Calculated properties

| crystal | system | functional | remark | most stable defect charge state with the Fermi energy at the top of the silicon valence band [e] | stable defect charge at the n-type limit of the Si gap (EF = E_CBM) [e] |
|---|---|---|---|---|---|
| V_N + H near the Si3N4/Si(001) interface | located in Si, interface 1 at a distance of 0.1 Å | HISS | one site in one model; shallow levels aren't counted; includes a wider rearrangement of the stack | 2 | 0.00 |
| interstitial H near the interface of Si4O5N2 on Si(001) | 0.5 Å into the amorphous Si4O5N2 from interface 1, bonded to 1 Si at charge +1, bonded to 1 Si at charge -1 | TASK | one site in one model; shallow levels aren't counted; includes a wider rearrangement of the stack | 1 | -1 |
| SiO2 on Si(001) under 1.5% biaxial tension | Si dangling bond (backed by three Si, a model of the Pb1 centre) near the interface, 1.1 Å into the Si from interface 1 | HISS | one site in one model; shallow levels aren't counted | 1 | 0.00 |
| interstitial H near the interfaces of the HfO2/SiO2 stack on Si(001) | 1.0 Å into the Si from interface 1, the upper (001) face of Si against SiO2, bonded to 2 Si at charge +1, bonded to 1 Si at charge -1 | HSE06 | one site in one model; shallow levels aren't counted; probably a metastable form; its depth differs with its charge | 1 | -1 |